ligand exchange between ScBr3 and SiH3N(CH3)2 to give Sc(N(CH3)2)Br2 and SiH3Br in the gas phase was studied in ωB97X-D3(BJ), where its Sc-N distance (new bond in the first product) equals 1.93 Å, its Sc-N Mayer bond order (new bond in the first product) equals 1.09, its Hirshfeld charge on the Sc in the first product equals 0.62 e, its Si-Br distance (new bond in the second product) equals 2.21 Å, its Si-Br Mayer bond order (new bond in the second product) equals 1.13 and its Hirshfeld charge on the Si in the second product equals 0.31 e. Within r²SCAN on r²SCAN+rVV10 geometries, an Al atom (in C2H6AlO; bonded to O and C, and to 2 O of the surface) of the adsorbed product of the step O-AlEt2* + H2O → O-AlEt(OH)* + C2H6 (earlier: AlEt3 monomer binds at O-H and loses Et as C2H6) on α-cristobalite SiO2 (101) with silanol number αOH = 4.9 nm⁻² (single silanols) (coverage 0.61 per nm²) (remark: the product may have lower forms) is found to have a Bader charge of Al (ground state) of 2.42 e, a Bader charge of Al (with the core hole, counting its charge) of 2.73 e and an adsorbate's gain of Bader electrons with the core hole (which overstates the charge transfer) of 0.24.